When a neutral vacancy on the Ga sublattice (VGa) in InGa2Al2N5 (Imm2, orthorhombic) (30-atom cell) is calculated with r²SCAN, the net μ_spin per cell is 3 Bohr magnetons and the largest local spin magnetic moment μ_spin is 0.589 Bohr magnetons.

We ran r²SCAN on Zn incorporated on the Pd sublattice (ZnPd) in Pd2B (Pnnm, orthorhombic) (1 in 16) and found that its unit-cell parameter a is 4.591 Å, its b is 5.254 Å, its cell length c is 3.165 Å, its doped-site bond distance d_avg, averaged over the 3 nearest neighbours is 2.273 Å and its change in cell volume per atom is 0.259 %.

We ran GGA-PBEsol on As substituting for Co (6-fold site) in Hf4Co7Ge6 (Im-3m) (1 in 14) and found that its substitution energy E_sub is 3.70 eV.

We ran DFT-LDA on Fe incorporated on the Mn sublattice (FeMn) in MnCo2 (Fd-3m, cubic) (1 in 8) and found that its electronic density of states near the Fermi level (within about 0.4 eV) is 1.470 states/eV per atom, its spin polarization near the Fermi level is -17.62 %, its net μ_spin per cell is 48.17 Bohr magnetons and its largest local spin magnetic moment μ_spin is 3.223 Bohr magnetons.

We ran r²SCAN+rVV10 on Cu incorporated on the Pt sublattice (CuPt) in LaPt4Zn (F-43m, cubic) (1 in 16) and found that its substitution energy E_sub is 0.47 eV.

We ran r²SCAN on a (010)-oriented surface of Pd3Au2Al (Cmmm, orthorhombic) (18.6 Å film) and found that its avg. NN distance rNN is 2.661 Å, its extent of the slab's atomic coordinates along the surface normal is 16.84 Å and its minimum distance between any two atoms is 2.594 Å.

We ran MACE-MPA-0 (machine-learned potential) on Sr2TaTiNi2As4 (C222) and found that its mean atomic volume is 20.9 A^3/atom.

When the (100) surface of Ca2Ir2In (P4/mbm) (13.7 Å film) is calculated with HSE12s, the calculated band-gap energy is 0.00 eV.